DFT results

[Al(H3SiO4)(H2O)5]²⁺ complex in water, octahedral, singlet, ligand bound by 1 O, protonated at O ×3; ligand, in any protonation state: silicate; B3LYP-D4/C-PCM with 12 explicit outer waters; ⟨r(Al–O_lig)⟩ 1.800 Å; average Al–Ow bond distance 1.944 Å; number of H-bonds donated by the solute to the outer waters 10; number of solute–outer water hydrogen bonds with the solute as acceptor 3